Simulation summary

Task: estimate the PBEsol ΔSCF on r2SCAN+rVV10 geometries result for a surface Ir atom (bonded to 9 Ir, and to Cl and W of the adsorbate; 1.2 Å below the adsorbate-free surface's top heavy atom) beside reacted WOCl4 (split into Cl3OW (on Ir and O) and Cl (on Ir)) on (111) surface of iridium with 25% of its fcc hollows occupied by oxygen in a 2×2 superstructure (areal coverage of 0.98 per square nanometer) (remark: its lab check passed, but had no case like this; other products may be lower).
Answer: binding energy of the Ir 4f7/2 photoemission line (zero at the Fermi level, calibrated using one measured line) 60.47 eV and XPS chemical shift of Ir 4f7/2 from the substrate component -0.34 eV